Simulation summary

- Pb4Zr3TiO12 in Pm: a fit to the RPA's screening (on r2SCAN's bands) inverse range of the screening 1.36 Å⁻¹
- orthorhombic Bi2 O7 Si2 in Aea2: a fit to the RPA's screening (on r2SCAN's bands) inverse range of the screening 1.31 Å⁻¹
- chalcopyrite GaAs0.5P0.5: a fit to the RPA's screening (on r2SCAN's bands) inverse range of the screening 1.22 Å⁻¹
- cubic CaPo (calcium polonide) in Fm-3m: a fit to the RPA's screening (on r2SCAN's bands) inverse range of the screening 1.15 Å⁻¹
- trigonal Hg1 O6 Zn5 in P31m: a fit to the RPA's screening (on r2SCAN's bands) inverse range of the screening 1.34 Å⁻¹
- tetragonal LiAlS2 (lithium aluminum disulfide) in I-42d: a fit to the RPA's screening (on r2SCAN's bands) inverse range of the screening 1.22 Å⁻¹
- RbKAgSeCl in P63mc: a fit to the RPA's screening (on r2SCAN's bands) inverse range of the screening 1.16 Å⁻¹
- alpha-lithium aluminum oxide in R-3m: a fit to the RPA's screening (on r2SCAN's bands) inverse range of the screening 1.48 Å⁻¹
- tetragonal Hf1 N2 Ra1 in I-42d: a fit to the RPA's screening (on r2SCAN's bands) inverse range of the screening 1.33 Å⁻¹
- cubic Ru2 Si1 Zr1 in Fm-3m: a fit to the RPA's screening (on r2SCAN's bands) inverse range of the screening 1.54 Å⁻¹
- Cs2Li2CuGaSe4 in C222: a fit to the RPA's screening (on r2SCAN's bands) inverse range of the screening 1.18 Å⁻¹
- orthorhombic Al2 N4 Sr3 in Pnna: a fit to the RPA's screening (on r2SCAN's bands) inverse range of the screening 1.32 Å⁻¹
- Sr2Cd2P2Se in R-3m: a fit to the RPA's screening (on r2SCAN's bands) inverse range of the screening 1.22 Å⁻¹
- orthorhombic Be4 Cd1 Te5 in Imm2: a fit to the RPA's screening (on r2SCAN's bands) inverse range of the screening 1.20 Å⁻¹
- orthorhombic Al2 Li1 N6 Ta1 W2 in C2221: a fit to the RPA's screening (on r2SCAN's bands) inverse range of the screening 1.50 Å⁻¹
- M'-yttrium tantalate in P2/c: a fit to the RPA's screening (on r2SCAN's bands) inverse range of the screening 1.46 Å⁻¹
- DyTm3O6 in Ia-3: a fit to the RPA's screening (on r2SCAN's bands) inverse range of the screening 1.37 Å⁻¹
- trigonal Ca2 Te5 Y2 in P-3m1: a fit to the RPA's screening (on r2SCAN's bands) inverse range of the screening 1.18 Å⁻¹
- Ge4Se3S in P-1: a fit to the RPA's screening (on r2SCAN's bands) inverse range of the screening 1.23 Å⁻¹